First-principles data

## InAlP2 (P-4m2) at a substitutional C doping level of 1.4×10²¹/cm³ (12.5% of Al positions), long-range-ordered alloy, q = 0 dopant with periodic images, r2SCAN lattice of the undoped host, site point group m, no SOC
TASK on r2SCAN geometries results
remark: not checked against measurements; another form is close in energy, and other methods may prefer it; the valence band edge is ill-defined
theoretical mean energy of the fourth-lowest minority-spin impurity band in the gap (above the valence band edge): 2.72 eV
theoretical bottom of the fourth-lowest minority-spin impurity band in the gap (above the valence band edge): 2.20 eV
theoretical top of the fourth-lowest minority-spin impurity band in the gap (above the valence band edge): 3.00 eV
filling of the fourth-lowest minority-spin impurity band in the gap: 0.0 %
share on C of the fourth-lowest minority-spin impurity band in the gap: 6.0 %
share on C's neighbors of the fourth-lowest minority-spin impurity band in the gap: 21 %